Computed values

At the r2SCAN meta-GGA level, Nb2MoO8 (P1) (+2.4% biaxial strain in the (001) plane) shows an energy relative to the unstrained cell of 9.201 meV/atom and a mean in-plane stress, positive in tension of 4.048 GPa. According to MS1, CaPb2SbBr2Cl (P4/mmm) has a density of states within about 0.2 eV of the Fermi level of 0.133 states/eV per atom. At the HSE12s+SOC level, Hf2CB (I41/amd) shows a density of states within about 0.2 eV of the Fermi level of 0.295 states/eV per atom. According to r2SCAN meta-GGA, TiMoZnAl (Pmmm) (on the lattice of TiMoAuAl) has a resistivity at 300 K of 19.3 μΩ cm. According to DFT (PBEsol), CuCoSr2 (R3m) has a volume of 28.2 Å³ per atom. At the DFT (PBEsol) level, NiCaPN (P4/nmm) shows a density of states within about 0.2 eV of the Fermi level of 0.389 states/eV per atom, a shear modulus (Hill average) of 70.39 GPa, a Young's modulus (Hill average) of 179.1 GPa, an elastic constant C11 of 205.4 GPa, an elastic constant C12 of 83.52 GPa and an elastic constant C13 of 82.25 GPa. At the r2SCAN meta-GGA level, ZnSrBaTeO6 (Cm) shows a mean distance from Sr to its 5 nearest neighbours of 2.740 Å and a mean distance from Ba to its 5 nearest neighbours of 2.788 Å. According to r2SCAN meta-GGA, CdAg2GeSe3Te (Cm) (+0.8% biaxial strain in the (010) plane) has a longest distance from Te to its first shell of neighbours of 2.850 Å and a strain normal to the (010) plane of -0.804 %.